r2SCAN+rVV10 predicts that the (110) facet of tetragonal Ba₃InSe₄Cl (I4/mcm, no. 140) (terminated by a half layer of Ba₂Cl₂, with 2 Se beneath) has a surface energy σ of 0.59 J m⁻².
r2SCAN+rVV10 with HSE06 band edges gives selenium on the mercury site (Se_Hg) in trigonal ordered Mg₀.₅Hg₀.₅Se (P3m1, no. 156) (Δμ at the growth limit of lowest defect ΔH_f) (remark: further charges may be stable) a formation energy at the VBM for charge state +2 of 0.78 eV, a formation energy at the VBM for charge state +1 of 1.07 eV and a formation energy at the VBM for charge state 0 of 1.55 eV.
r2SCAN with HSE06 band edges predicts that a molybdenum atom occupying a vanadium lattice site (Mo_V) in tetragonal LaVO₄ (I4₁/amd, no. 141) (remark: further charges may be stable) has a charge-state transition level (0/+) referenced to the VBM of 3.61 eV and a charge-state transition level (0/+) under the CBM of 0.98 eV.
r2SCAN+U gives the (100) facet of monoclinic Cd₂Mn₃O₈ (cadmium manganese oxide) (C2/m, no. 12) (Cd-terminated, with 4 O beneath) an average surface stress (f_xx + f_yy)/2 (positive in tension) of -2.4 N/m.
r2SCAN+U predicts that the (101̄) facet of monoclinic Y₂CuFeO₆ (yttrium copper iron oxide) (P2₁/c, no. 14) (terminated by 2 O, with O beneath, from the bulk band edges) has an IP of 5.83 eV.
r2SCAN with HSE06 band edges gives a tin atom occupying a bismuth lattice site (Sn_Bi) in orthorhombic AgBiSCl₂ (Cmcm, no. 63) a charge-state transition level (−/0) referenced to the VBM of 0.01 eV and a charge-state transition level (−/0) under the CBM of 1.95 eV.
HSE gives hydrogen in an interstitial position (Hᵢ) in orthorhombic Ca₄As₃ (calcium arsenide) (Pbam, no. 55) a charge-state transition level (−/+) referenced to the VBM of 0.83 eV and a charge-state transition level (−/+) under the CBM of 0.30 eV.
r²SCAN gives electron self-trapping in orthorhombic MgSe₂O₅ (Pbcn, no. 60) an E_trap of 1.22 eV, a trap level below the conduction band edge of 3.02 eV, a strain energy of the distorted lattice of 1.80 eV and an activation energy for hopping of 0.62 eV.